First-principles data

We ran RPBE//rev-vdW-DF2 on the reaction CCH2CHCC* + O* → CCHCHCC* + OH* on Ir(100) and found that its ETS − EIS, with the reactants adsorbed separately as the initial state is 1.29 eV. When the conversion of adsorbed CH3CH and adsorbed oxygen into adsorbed CH3C and adsorbed OH on Pt(111) is calculated with r²SCAN+rVV10//rev-vdW-DF2 (remark: the same calculation in rev-vdW-DF2 missed its lab check; the path may rise further; only an estimate, as no saddle converged), the ETS − EIS, with the reactants adsorbed separately as the initial state is 1.27 eV. We ran optB88-vdW//rev-vdW-DF2 on CH3OH* + F* → CH3O* + HF* on Rh(111) predosed to 9.9 F per nm² (1.01 nm² cell) (remark: the same calculation in rev-vdW-DF2 missed its lab check on clean surfaces' barriers) and found that its ETS − EIS, with the reactants adsorbed separately as the initial state is 0.77 eV. When the reaction Mo((CH3)3CN)2(N(CH3)2)2* + H* → Mo((CH3)3CN)2(N(CH3)2)* + HN(CH3)2* on Si-terminated Mo5Si3(110) is calculated with r²SCAN+rVV10//rev-vdW-DF2 (remark: the same calculation in rev-vdW-DF2 missed its lab check; the saddle is only one stage's, and another may be higher; DFT didn't follow the whole path), the ETS − EIS, with the reactants adsorbed separately as the initial state is 1.66 eV. We ran RPBE//rev-vdW-DF2 on the reaction Ru(C2H5)F4* + H* → RuF4* + C2H6* on Al/Ru-terminated RuAl(110) (remark: only an estimate, as no saddle converged) and found that its ETS − EIS, with the reactants adsorbed separately as the initial state is 1.98 eV. When the reaction Cu(hfac)* + H* → Cu* + Hhfac* on Al/Cu-terminated η2-CuAl(001) (axes b < c < a) (Hhfac: hexafluoroacetylacetone (enol), hfac: hexafluoroacetylacetonate) is calculated with optB88-vdW//rev-vdW-DF2 (remark: the same calculation in rev-vdW-DF2 missed its lab check; the saddle is only one stage's, and another may be higher; DFT didn't follow the whole path), the ETS − EIS, with the reactants adsorbed separately as the initial state is 1.65 eV. We ran RPBE//rev-vdW-DF2 on the reaction ZrCpCl3* + SiH3* → ZrCpCl2* + SiH3Cl* on Si-terminated ZrSi2(021) (axes c < a < b) and found that its ETS − EIS, with the reactants adsorbed separately as the initial state is 1.31 eV. When the reaction TaCp(CO)4* + H* → Ta(CO)4* + CpH* on N-terminated ε-TaN(10-11) is calculated with r²SCAN+rVV10//rev-vdW-DF2 (remark: the same calculation in rev-vdW-DF2 missed its lab check; only an estimate, as no saddle converged), the ETS − EIS, with the reactants adsorbed separately as the initial state is 0.95 eV. We ran RPBE//rev-vdW-DF2 on the reaction Co(CH3CH(CH2)CH3)(tmeda)Cl* + H* → Co(tmeda)Cl* + CH3CH(CH3)CH3* on Al/Co-terminated CoAl(110) (tmeda: tetramethylethylenediamine) (remark: a bond is so stretched that an adsorbate may be little more than its pieces; may include the slab's own magnetism; the program warned about an electronic state; the barrier may be far too high, as the path may not begin at the reactant's lowest pose; the path may not begin at the reactant's pose) and found that its ETS − EIS, with the reactants adsorbed separately as the initial state is 0.87 eV. When iPr-amd* + HCOOH* → HiPr-amd* + HCOO* on the Co(0001) surface (HiPr-amd: N,N'-diisopropylacetamidine, iPr-amd: N,N'-diisopropylacetamidinate) is calculated with r²SCAN+rVV10//rev-vdW-DF2 (remark: the same calculation in rev-vdW-DF2 missed its lab check), the ETS − EIS, with the reactants adsorbed separately as the initial state is 0.38 eV. When the surface reaction MoF5* + SiCl3* → MoF4* + SiCl3F* on the mixed Mo/Si-terminated (110) surface of tetragonal MoSi2 is calculated with rev-vdW-DF2 (remark: this method missed its lab check), the ETS − EIS, with the reactants adsorbed separately as the initial state is 0.83 eV. We ran optB88-vdW//rev-vdW-DF2 on the reaction Ni(tmeda)(C2H5)Cl* + H* → Ni(tmeda)Cl* + C2H6* on Al-terminated NiAl(100) (tmeda: tetramethylethylenediamine) (remark: the same calculation in rev-vdW-DF2 missed its lab check; a bond is so stretched that an adsorbate may be little more than its pieces; a pose with a barely broken bond is lower; an earlier saddle may be higher; the top lies below the separated reactants or products) and found that its ETS − EIS, with the reactants adsorbed separately as the initial state is -0.14 eV. When the reaction Al(CH3CH(CH2)CH3)2* + ZrCl4* → Al(CH3CH(CH2)CH3)2Cl* + ZrCl3* on Al-terminated D023-ZrAl3(110) is calculated with optB88-vdW//rev-vdW-DF2 (remark: the same calculation in rev-vdW-DF2 missed its lab check; further bonds break past the saddle), the ETS − EIS, with the reactants adsorbed separately as the initial state is 0.99 eV. When the surface step Si3H8* + Cl* → SiH3SiH2SiH2* + HCl* on the Si-terminated TaSi2(10-12) surface carrying 7.9 preadsorbed Cl per nm² (1.53 nm² cell) is calculated with r²SCAN+rVV10//rev-vdW-DF2 (remark: the same calculation in rev-vdW-DF2 missed its lab check on clean surfaces' barriers; the surface itself rearranges; the layer rearranges into a lower form than its reference; an adsorbed state may be short-lived; it may split as it lands; the layer has a lower arrangement that the search missed; the barrier may be too high, as the path starts above the reactants' lowest state; the layer rearranges into a higher form than its reference, and a lower one may exist; may include a further rebuilding of the surface), the ETS − EIS, with the reactants adsorbed separately as the initial state is 2.45 eV. When the reaction Hf(CH3)2* + H* → Hf(CH3)* + CH4* on Si-terminated HfSi(210) (axes b < c < a) is calculated with r²SCAN+rVV10//rev-vdW-DF2 (remark: the same calculation in rev-vdW-DF2 missed its lab check; the saddle is only one stage's, and another may be higher; a lower minimum lies just before the saddle; DFT didn't follow the whole path), the ETS − EIS, with the reactants adsorbed separately as the initial state is 1.02 eV. When CH3OH* + I* → CH3O* + HI* on Mo(110) predosed to 5.3 I per nm² (1.12 nm² cell) is calculated with optB88-vdW//rev-vdW-DF2 (remark: the same calculation in rev-vdW-DF2 missed its lab check on clean surfaces' barriers; the layer rearranges into a higher form than its reference, and a lower one may exist), the ETS − EIS, with the reactants adsorbed separately as the initial state is 1.31 eV, the transition-state energy relative to the separately adsorbed products is 0.71 eV and the transition-state energy relative to that on the clean surface, both referenced to the gas phase is 1.13 eV.